First-principles data

compound; symmetry; method; result
Al3BTa5; #193; r2SCAN meta-GGA; "unsigned quadrupole coupling constant (QCC) of B 0.550 MHz; B NQR frequency ν_NQR (highest line) 0.275 MHz"
Ba2F8Zr; #62; r2SCAN meta-GGA; "n(Ba 5p) per atom summed over filled states 5.9; band center ε_5p − E_VBM of occupied Ba states -8.42 eV; n(Zr 4d) per atom summed over filled states 1.5; band center ε_4d − E_VBM of occupied Zr states -2.68 eV; n(F 2p) per atom summed over filled states 5.7; band center ε_2p − E_VBM of occupied F states -1.40 eV"
AsSb2Te6Tl3; #12; r2SCAN+rVV10 shifted to the HSE06 gap; "n(589 nm) at 35° from the a axis 5.74; real part of the refractive index for E ∥ b at 589 nm 5.93; refractive index (589 nm, 53° from c) 5.80"
ordered Ba0.25Sr0.5Ca0.25; #225; r2SCAN meta-GGA; "shear modulus of elasticity 8.0 GPa; Young's modulus 19.7 GPa; Poisson ratio 0.23; theoretical density 2.72 g/cm^3; B 12.2 GPa; universal elastic anisotropy index 2.7"